According to r2SCAN+SOC, the (10-10) surface of LaIr [P63/mmc] (7.7 Å film) has a work function Φ of 2.05 eV.
At the PET-OMAD-S (machine-learned potential) level, a neutral Cu vacancy (next to 4 Cu, 4 Mg and 4 Pd) in Mg2Pd3Cu3 [Pmmm] (32-atom cell, from the pure elements) shows a ΔEf of 0.84 eV.